Simulation summary

Q: What does r²SCAN give for RbFeIrAs2 in No. 119?
A: The net magnetization is 0.00 Bohr magnetons per atom.

Q: What does r²SCAN+rVV10 give for BaSr2SnN in No. 123?
A: The net magnetization is 0.08 Bohr magnetons per atom.

Task: estimate the r²SCAN result for La3Fe in No. 63.
Answer: net magnetization 0.00 Bohr magnetons per atom

Task: estimate the r²SCAN result for Ag2ReF7 in No. 15.
Answer: net magnetization 0.00 Bohr magnetons per atom

Task: estimate the r²SCAN result for Cr2Ru5SiB2 in No. 127.
Answer: net magnetization 0.00 Bohr magnetons per atom

Task: estimate the r²SCAN result for Y3InAl3 in No. 12.
Answer: net magnetization 0.16 Bohr magnetons per atom

Q: What does r²SCAN+U+rVV10 give for Hg2V3Cl8 in No. 12?
A: The net magnetization is 0.55 Bohr magnetons per atom.

Task: estimate the r²SCAN result for Sr2CaRhO6 in Fm-3m.
Answer: net magnetization 0.00 Bohr magnetons per atom

Task: estimate the r²SCAN+rVV10 result for CsCuMnSe2 in No. 67.
Answer: net magnetization 0.00 Bohr magnetons per atom

Task: estimate the r²SCAN result for K3Sc3TcO8 in No. 166.
Answer: net magnetization 0.00 Bohr magnetons per atom

Task: estimate the r²SCAN result for PdPt2Cu in No. 166.
Answer: net magnetization 0.17 Bohr magnetons per atom

Q: What does r²SCAN+U give for RbNa2CrF6 in No. 14?
A: The net magnetization is 0.30 Bohr magnetons per atom.

Task: estimate the r²SCAN result for Ta3V3Sn2 in No. 155.
Answer: net magnetization 0.00 Bohr magnetons per atom

Task: estimate the r²SCAN result for Sr2NiZn2As3 in No. 194.
Answer: net magnetization 0.03 Bohr magnetons per atom

Q: What does r²SCAN+U+rVV10 give for KCdFe2Br8 in No. 12?
A: The net magnetization is 0.75 Bohr magnetons per atom.

Task: estimate the r²SCAN+U result for Na2FeO3 in No. 2.
Answer: net magnetization 0.00 Bohr magnetons per atom

Task: estimate the r²SCAN+U result for MgCrV(PO4)2F2 in No. 1.
Answer: net magnetization 0.33 Bohr magnetons per atom

Q: What does r²SCAN give for Eu2Mo3O10(SeO3)2·H2O in No. 11?
A: The net magnetization is 0.46 Bohr magnetons per atom.

Task: estimate the r²SCAN result for BaNpTcO6 in No. 149.
Answer: net magnetization 0.00 Bohr magnetons per atom

Task: estimate the r²SCAN+U result for BiCoO(PO4) in P21/c.
Answer: net magnetization 0.00 Bohr magnetons per atom

Task: estimate the r²SCAN+rVV10 result for TlLa4Cl5 in No. 12.
Answer: net magnetization 0.00 Bohr magnetons per atom

Q: What does r²SCAN give for Ti3InO in No. 221?
A: The net magnetization is 0.62 Bohr magnetons per atom.

Task: estimate the r²SCAN result for Fe6Rh3N in R-3m.
Answer: net magnetization 2.01 Bohr magnetons per atom

Task: estimate the r²SCAN result for K2PaF6 in P42/mnm.
Answer: net magnetization 0.11 Bohr magnetons per atom